Calculated properties

Formula, Space group, Case, Method, Remark, Result
SnPb3Se4, "Pm-3m, no. 221", -, PBEsol, -, calculated density 7.846 g cm⁻³; mean distance to the closest neighbouring atom 3.034 Å; unit cell dimension a 6.069 Å; mean interatomic distance between lead and its 6 nearest neighbouring atoms 3.034 Å; mean interatomic distance between tin and its 6 nearest neighbouring atoms 3.034 Å
Li2TaNbO6, R3, "neutral Nb vacancy, 40-atom cell, from the pure elements", BLYP, doubtful: it includes the strain energy of another functional's geometry, formation energy E_f 16.95 eV